Simulation summary

NaSr9Fe5Mo5O30 in C2 by r²SCAN+U => total magnetic moment per atom 0.2 Bohr magnetons per atom
MgHg2Se2S in Cmc2_1 by HSE06+D3 => total magnetic moment per atom 0.0 Bohr magnetons per atom
Zr3AsTe3 in P2_1/m by PBEsol => total magnetic moment per atom 0.0 Bohr magnetons per atom
PbTi2SnO6 in Amm2 by r²SCAN+U => total magnetic moment per atom 0.0 Bohr magnetons per atom
IrZn16Sn15As24N8 in P1 by r²SCAN (remark: the magnetic order is undecided) => total magnetic moment per atom 0.0 Bohr magnetons per atom
CaMg28CoCr2O32 in Fmm2 by HSE06 (remark: the magnetic order is undecided) => total magnetic moment per atom 0.1 Bohr magnetons per atom
ordered Bi2Se0.5S2.5 in R-3m by r²SCAN+rVV10 => total magnetic moment per atom 0.0 Bohr magnetons per atom
Ca2CuAg in Amm2 by PBEsol => total magnetic moment per atom 0.0 Bohr magnetons per atom